{"compound": "HgMnGa4Se8", "space_group": "C2", "method": "r2SCAN+rVV10", "electrons per atom (filled shells, Ga 4p)": 1.7, "electrons per atom (filled shells, Se 4p)": 4.6, "band centre from the valence band top (filled shells, Se 4p) [eV]": -2.31}
{"compound": "AgGaO2", "space_group": "Pna21", "method": "r2SCAN meta-GGA", "electrons per atom (filled shells, O 2p)": 5.0, "band centre from the valence band top (filled shells, O 2p) [eV]": -3.06}
{"compound": "BaCo(PO₄)₂", "space_group": "R-3", "method": "r2SCAN+U", "electrons per atom (filled shells, O 2p)": 5.0, "band centre from the valence band top (filled shells, O 2p) [eV]": -2.74}
{"compound": "ThFeAsN", "space_group": "P4/nmm", "method": "r2SCAN meta-GGA", "electrons per atom (filled shells, As 4s)": 1.6, "band centre from the valence band top (filled shells, As 4s) [eV]": -11.41, "electrons per atom (filled shells, As 4p)": 4.0, "band centre from the valence band top (filled shells, As 4p) [eV]": -3.37, "electrons per atom (filled shells, N 2p)": 3.8, "band centre from the valence band top (filled shells, N 2p) [eV]": -2.73}
{"compound": "K₂BaMnBr₆", "space_group": "P2₁/c", "method": "r2SCAN+U+rVV10", "electrons per atom (filled shells, K 3p)": 6.0, "band centre from the valence band top (filled shells, K 3p) [eV]": -12.18, "electrons per atom (filled shells, Ba 5p)": 6.0, "band centre from the valence band top (filled shells, Ba 5p) [eV]": -11.46, "electrons per atom (filled shells, Mn 3d)": 5.2, "band centre from the valence band top (filled shells, Mn 3d) [eV]": -2.96}
{"compound": "Ba₄PtIn", "space_group": "P2₁/m", "method": "r2SCAN meta-GGA", "electrons per atom (filled shells, In 5p)": 3.3, "band centre from the Fermi level (filled shells, In 5p) [eV]": -0.78}
{"compound": "Ca₂PdSn₈", "space_group": "P4/mmm", "method": "r2SCAN meta-GGA", "electrons per atom (filled shells, Pd 4d)": 9.3, "band centre from the Fermi level (filled shells, Pd 4d) [eV]": -3.82, "electrons per atom (filled shells, Sn 5s)": 1.6, "band centre from the Fermi level (filled shells, Sn 5s) [eV]": -7.01, "electrons per atom (filled shells, Sn 5p)": 2.6, "band centre from the Fermi level (filled shells, Sn 5p) [eV]": -3.13}
{"compound": "Fr₂PdAs₂", "space_group": "Cmcm", "method": "r2SCAN+rVV10", "electrons per atom (filled shells, Pd 4d)": 9.3, "band centre from the valence band top (filled shells, Pd 4d) [eV]": -2.25, "electrons per atom (filled shells, As 4s)": 1.7, "band centre from the valence band top (filled shells, As 4s) [eV]": -10.30, "electrons per atom (filled shells, As 4p)": 3.9, "band centre from the valence band top (filled shells, As 4p) [eV]": -2.21}
{"compound": "C₁₈H₁₂Cl₃OP", "space_group": "P-1", "method": "r2SCAN+rVV10", "electrons per atom (filled shells, O 2p)": 5.0, "band centre from the valence band top (filled shells, O 2p) [eV]": -2.02, "electrons per atom (filled shells, Cl 3p)": 5.1, "band centre from the valence band top (filled shells, Cl 3p) [eV]": -2.85}
{"compound": "cubic perovskite BaPaO₃", "method": "r2SCAN meta-GGA", "electrons per atom (filled shells, O 2p)": 4.8, "band centre from the valence band top (filled shells, O 2p) [eV]": -5.70}
{"compound": "RaSrInSbO₆", "space_group": "F-43m", "method": "r2SCAN meta-GGA", "electrons per atom (filled shells, In 5s)": 0.5, "band centre from the valence band top (filled shells, In 5s) [eV]": -5.68, "electrons per atom (filled shells, In 5p)": 0.8, "band centre from the valence band top (filled shells, In 5p) [eV]": -3.67, "electrons per atom (filled shells, Sb 5s)": 0.7, "band centre from the valence band top (filled shells, Sb 5s) [eV]": -7.70}
{"compound": "HfZr₂Pd₄Sb₄", "space_group": "Pm", "method": "r2SCAN meta-GGA", "electrons per atom (filled shells, Hf 5d)": 3.0, "band centre from the Fermi level (filled shells, Hf 5d) [eV]": -2.75, "electrons per atom (filled shells, Zr 4d)": 3.1, "band centre from the Fermi level (filled shells, Zr 4d) [eV]": -2.54, "electrons per atom (filled shells, Pd 4d)": 9.3, "band centre from the Fermi level (filled shells, Pd 4d) [eV]": -3.68}
{"compound": "Ba3Pd2Ag", "space_group": "R-3c", "method": "r2SCAN meta-GGA", "electrons per atom (filled shells, Ba 5p)": 6.0, "band centre from the Fermi level (filled shells, Ba 5p) [eV]": -14.32, "electrons per atom (filled shells, Pd 4d)": 9.6, "band centre from the Fermi level (filled shells, Pd 4d) [eV]": -2.77, "electrons per atom (filled shells, Ag 4d)": 9.9, "band centre from the Fermi level (filled shells, Ag 4d) [eV]": -5.18}
{"compound": "C₂₀H₁₃IO₂S", "space_group": "P-1", "method": "r2SCAN+rVV10", "electrons per atom (filled shells, C 2p)": 2.8, "band centre from the valence band top (filled shells, C 2p) [eV]": -4.73, "electrons per atom (filled shells, H 1s)": 0.7, "band centre from the valence band top (filled shells, H 1s) [eV]": -5.82, "electrons per atom (filled shells, O 2p)": 4.4, "band centre from the valence band top (filled shells, O 2p) [eV]": -4.03}
{"compound": "Sr₃MgIn₂", "space_group": "Cmmm", "method": "r2SCAN meta-GGA", "electrons per atom (filled shells, In 5s)": 1.7, "band centre from the Fermi level (filled shells, In 5s) [eV]": -5.09, "electrons per atom (filled shells, In 5p)": 3.0, "band centre from the Fermi level (filled shells, In 5p) [eV]": -1.09}
{"compound": "K2CdNiCl6", "space_group": "R-3m", "method": "r2SCAN+U+rVV10", "electrons per atom (filled shells, K 3p)": 6.0, "band centre from the valence band top (filled shells, K 3p) [eV]": -12.04, "electrons per atom (filled shells, Cd 4d)": 10, "band centre from the valence band top (filled shells, Cd 4d) [eV]": -7.01, "electrons per atom (filled shells, Ni 3d)": 8.3, "band centre from the valence band top (filled shells, Ni 3d) [eV]": -3.14}
{"compound": "Li₃MnTi₂Se₆", "space_group": "P-1", "method": "r2SCAN meta-GGA", "electrons per atom (filled shells, Mn 3d)": 5.3, "band centre from the valence band top (filled shells, Mn 3d) [eV]": -3.18, "electrons per atom (filled shells, Ti 3d)": 2.6, "band centre from the valence band top (filled shells, Ti 3d) [eV]": -2.71, "electrons per atom (filled shells, Se 4p)": 4.9, "band centre from the valence band top (filled shells, Se 4p) [eV]": -3.13}
{"compound": "G-Pr₂Si₂O₇", "method": "r2SCAN meta-GGA", "electrons per atom (filled shells, Pr 5d)": 1.1, "band centre from the valence band top (filled shells, Pr 5d) [eV]": -2.39, "electrons per atom (filled shells, Si 3p)": 0.9, "band centre from the valence band top (filled shells, Si 3p) [eV]": -3.61, "electrons per atom (filled shells, O 2p)": 5.0, "band centre from the valence band top (filled shells, O 2p) [eV]": -1.97}
{"compound": "Y₃MnO₇", "space_group": "C222₁", "method": "r2SCAN+U", "electrons per atom (filled shells, Y 4d)": 1.1, "band centre from the valence band top (filled shells, Y 4d) [eV]": -2.30, "electrons per atom (filled shells, Mn 3d)": 4.8, "band centre from the valence band top (filled shells, Mn 3d) [eV]": -3.44, "electrons per atom (filled shells, O 2p)": 4.9, "band centre from the valence band top (filled shells, O 2p) [eV]": -1.89}
{"compound": "Ba₃Sr₂InAl₅", "space_group": "P-6m2", "method": "r2SCAN meta-GGA", "electrons per atom (filled shells, Al 3p)": 2.6, "band centre from the Fermi level (filled shells, Al 3p) [eV]": -2.30}
{"compound": "Sr₅Al₂Si₂N₈", "space_group": "Pbcn", "method": "r2SCAN meta-GGA", "electrons per atom (filled shells, Al 3p)": 1.0, "band centre from the valence band top (filled shells, Al 3p) [eV]": -3.06, "electrons per atom (filled shells, Si 3p)": 1.1, "band centre from the valence band top (filled shells, Si 3p) [eV]": -3.98, "electrons per atom (filled shells, N 2p)": 4.6, "band centre from the valence band top (filled shells, N 2p) [eV]": -2.20}
{"compound": "RbLaO₂", "space_group": "P6₃/mmc", "method": "r2SCAN meta-GGA", "electrons per atom (filled shells, Rb 4p)": 5.9, "band centre from the valence band top (filled shells, Rb 4p) [eV]": -10.10, "electrons per atom (filled shells, La 5d)": 1.2, "band centre from the valence band top (filled shells, La 5d) [eV]": -1.36, "electrons per atom (filled shells, La 4f)": 0.2, "band centre from the valence band top (filled shells, La 4f) [eV]": -0.55}
{"compound": "Pd8CuAg2", "space_group": "C2/m", "method": "r2SCAN meta-GGA", "electrons per atom (filled shells, Pd 4d)": 9.3, "band centre from the Fermi level (filled shells, Pd 4d) [eV]": -2.34, "electrons per atom (filled shells, Cu 3d)": 9.8, "band centre from the Fermi level (filled shells, Cu 3d) [eV]": -1.86, "electrons per atom (filled shells, Ag 4d)": 9.8, "band centre from the Fermi level (filled shells, Ag 4d) [eV]": -4.25}
{"compound": "Pb₂SnCl₈", "space_group": "C2/m", "method": "r2SCAN+rVV10", "electrons per atom (filled shells, Cl 3p)": 5.4, "band centre from the valence band top (filled shells, Cl 3p) [eV]": -1.49}